## NaRh2P2 (space group I4/mmm)
r²SCAN results
calculated band gap: 0.00 eV

## tetragonal HfTiOs2 (space group P4/mmm)
r²SCAN results
formation enthalpy: -0.76 eV/atom

## tetragonal KNa2BP2 (space group P4_2/mnm)
r2SCAN+rVV10 results
mass density: 1.74 g/cm³
formation energy with respect to competing phases: 56 meV per atom
cohesive energy of the solid: 3.21 eV/atom

## triclinic Au9Cd2 (space group P-1)
r2SCAN, from the optical spectrum results
Drude plasma frequency: 8.09 eV

## tetragonal MgZrN2 (space group I4_1/amd)
an optimally tuned hybrid (PBE-based, with a spin-orbit correction) results
calculated Eg^dir − Eg (optimally tuned hybrid): 0.00 eV

## trigonal Li3Br2Cl (space group P-3m1)
r2SCAN, quasi-harmonic to first order results
average linear CTE at 300 K (r2SCAN): 54.8 ×10⁻⁶ K⁻¹
average Grüneisen parameter at 300 K (r2SCAN): 2.30

## LiAgBr2 (space group I-42d)
r²SCAN results
high-frequency dielectric constant ε∞ (r2SCAN): 3.29

## monoclinic SrGa2Ge2O8 (space group P2_1/c)
r²SCAN results
mass density: 4.33 g/cm³
formation energy with respect to competing phases: -13 meV per atom
cohesive energy of the solid: 5.13 eV/atom

## rhombohedral K3LiI4 (space group R3m)
r2SCAN, of the electrons alone, at long wavelengths results
optical birefringence: 0.012
refractive index: 1.659

## trigonal BiPtTe (space group P3m1)
r2SCAN+rVV10 results
formation enthalpy: -0.36 eV/atom

## orthorhombic rubidium tribromide (space group Cmcm)
r2SCAN+rVV10 results
V/N: 35.8 Å3/atom

## trigonal Li3LaSb2 (space group P-3m1)
r²SCAN results
formation enthalpy: -1.03 eV/atom